Simulation summary

Task: estimate the LAK on r2SCAN geometries result for an O atom (bonded to 4 Zn at 1.92 to 2.07 Å) in amorphous form of InGaZnO4 (no defects, quench #3) (remark: such values missed their lab check; a learned potential made the glass).
Answer: nuclear quadrupole coupling constant C_Q of ¹⁷O -1.86 MHz